1. Ta3NbTe8 in #166: rVV10 calculated band gap 0.00 eV
2. BeMg3Te4 in #8, -1% [010] uniaxial strain: PET-OMAD-S (machine-learned potential) volume per atom 30.1 Å³ per atom
3. AgNi2Au2Sn in Imm2: DFT-r2SCAN volume per atom 16.5 Å³ per atom
4. Pb2Sn3HgS6 in #8: DFT-r2SCAN volume per atom 26.0 Å³ per atom
5. NaAgGa2Te4 in #82, -2.25% (001) biaxial strain, out-of-plane dimension fixed: DFT-HSE06 lowest ω_opt(Γ) (< 0 if imaginary) 21.73 cm-1
6. sinoite (Si2N2O), +1.6% (100) biaxial strain, out-of-plane dimension fixed: DFT-r2SCAN mean NN distance 1.671 Å, shortest bond length from Si to its first coordination sphere 1.627 Å, maximum first-shell bond length around silicon 1.743 Å
7. BaPdTe in #216: LAK volume per atom 32.6 Å³ per atom
8. TaAs in #109, applied [001]–[110] shear of +4.5%: vdW-DF2 energy difference ΔE with respect to the unstrained lattice 8.213 meV/atom, τ_shear 3.165 GPa
9. CdMg3TeSSe2 in #38: DFT (LDA) electron band mass 0.16 mₑ
10. SnHgS2 in C2: DFT-r2SCAN (remark: doubtful: it relaxed to a cell whose proportions differ from the given one's by over 8%) hole effective mass (harmonic mean over directions) 0.581 mₑ
11. BaInFeF6 in P3m1: PBE0 volume per atom 15.5 Å³ per atom
12. Fe3Al in Fm-3m: DFT (LDA) net magnetic moment μ 0.77 μB/atom; vs observed: saturation moment per atom = 1.3 μB
13. Y2GeBr2 in #166: rMGGAC hole effective mass (harmonic mean over directions) 0.869 mₑ
14. SrCu2 in #141: DFT-PBEsol (remark: without LO-TO splitting) highest phonon wavenumber at q = 0 (without LO–TO splitting) 200 cm-1
15. Mg5Au3 in #65: DFT-PBEsol mean density of states in a window of roughly ±0.2 eV centred on E_F 0.279 states/eV per atom, G_H 33.67 GPa, VRH-averaged elastic modulus E 87.31 GPa, Poisson's ratio (Voigt–Reuss–Hill average) 0.297, polycrystalline longitudinal sound velocity 3.774 km s⁻¹, v_t (polycrystal) 2.029 km s⁻¹
16. MgZn4Te2Se3 in Cm: DFT-PBEsol calculated band gap 1.17 eV